DFT results

## KTl3Br4 (No. 65)
r2SCAN shifted to the HSE06 gap+SOC results
refractive index n (λ → ∞): 2.09
electronic part of the relative permittivity (ε_el): 4.38
index of refraction at 589 nm: 2.22
long-wavelength birefringence: 0.006
optical birefringence at 589 nm: 0.007
direct absorption edge (α = 1 μm⁻¹): 2.65 eV

## Ra2ReF8 (No. 12)
r2SCAN shifted to the HSE06 gap results
refractive index n (λ → ∞): 1.52
electronic part of the relative permittivity (ε_el): 2.31
index of refraction at 589 nm: 1.53
long-wavelength birefringence: 0.028
optical birefringence at 589 nm: 0.029
reciprocal dispersive power: 75